First-principles data

With r2SCAN, we obtain for Ta3Ir2PdGaAl2 (Amm2) a ρ of 13.67 g/cm³, an average nearest-neighbor distance of 2.663 angstrom, a length of lattice vector a of 2.910 angstrom, a b-axis length of 12.92 angstrom, a c-axis lattice parameter of 7.479 angstrom and an average of the 13 shortest interatomic distances from the Ta site of 2.862 angstrom. Calculations on In2Ga4AlAs7 (R3m) with r2SCAN yield a ρ of 5.159 g/cm³, an average nearest-neighbor distance of 2.475 angstrom, a length of lattice vector a of 4.097 angstrom, a c-axis lattice parameter of 70.42 angstrom and an average of the 4 shortest interatomic distances from the As site of 2.512 angstrom. With PBEsol, we obtain for Au2BiSe (R-3m) a ρ of 12.72 g/cm³, an average nearest-neighbor distance of 2.776 angstrom, a length of lattice vector a of 4.025 angstrom, a c-axis lattice parameter of 19.04 angstrom and an average of the 6 shortest interatomic distances from the Bi site of 2.897 angstrom. With rVV10, we obtain for C12F8AuN5O3 (C2) a ρ of 2.648 g/cm³, an average nearest-neighbor distance of 1.329 angstrom, a length of lattice vector a of 20.19 angstrom, a b-axis length of 7.308 angstrom, a c-axis lattice parameter of 5.212 angstrom and an interaxial angle β in the conventional cell of 94.56 °. With r2SCAN, we obtain for UNi4Zn (F-43m) (+2.4% biaxial strain in the (001) plane) a ρ of 11.19 g/cm³, an average nearest-neighbor distance of 2.502 angstrom, a shortest Ni nearest-neighbour distance of 2.370 angstrom, a maximum distance from Ni to its first-shell neighbors of 2.477 angstrom and a lattice strain Δd/d_0 of the (001) planes of -2.683 %. Calculations on AgSnBi (Cm) with PBEsol yield a ρ of 9.073 g/cm³, an average nearest-neighbor distance of 2.951 angstrom, a length of lattice vector a of 8.348 angstrom, a b-axis length of 4.789 angstrom, a c-axis lattice parameter of 4.874 angstrom and an interaxial angle β in the conventional cell of 125.1 °. Calculations on MgHfN2 (P3m1) with HSE06 yield a ρ of 7.720 g/cm³, an average nearest-neighbor distance of 2.074 angstrom, a length of lattice vector a of 3.249 angstrom, a c-axis lattice parameter of 5.429 angstrom and an average of the 4 shortest interatomic distances from the Mg site of 2.119 angstrom. With r2SCAN, we obtain for CaMoF6 (Fm-3m) a ρ of 2.782 g/cm³, an average nearest-neighbor distance of 1.997 angstrom, a length of lattice vector a of 8.420 angstrom and an average of the 6 shortest interatomic distances from the Mo site of 1.961 angstrom.